First-principles data

[r²SCAN+rVV10] isolated Ir atom adsorbed on 1L-MoS2 at +3% biaxial strain: nearest-neighbour distance to S at the saddle point for the most facile hop = 2.17 angstrom, height above the topmost atom of the clean surface at the saddle point of the lowest-barrier hop = 0.51 angstrom, Bader charge at the transition state of the lowest-barrier hop = 0.08 e, absolute Hirshfeld spin moment of the adatom at the saddle point of the easiest hop = 0.34 μ_B
[r²SCAN+rVV10] isolated Ir adatom on a 1T-SnS2 monolayer: nearest-neighbour distance to S at the saddle point for the most facile hop = 2.25 angstrom, height above the topmost atom of the clean surface at the saddle point of the lowest-barrier hop = 1.03 angstrom, Bader charge at the transition state of the lowest-barrier hop = 0.26 e, absolute Hirshfeld spin moment of the adatom at the saddle point of the easiest hop = 0.84 μ_B
[r²SCAN+rVV10] isolated B adatom on a 1T-ZrS2 monolayer (remark: may depend on the cell and k-mesh): nearest-neighbour distance to S at the saddle point for the most facile hop = 1.80 angstrom, height above the topmost atom of the clean surface at the saddle point of the lowest-barrier hop = -0.56 angstrom, Bader charge at the transition state of the lowest-barrier hop = 0.92 e, absolute Hirshfeld spin moment of the adatom at the saddle point of the easiest hop = 0.00 μ_B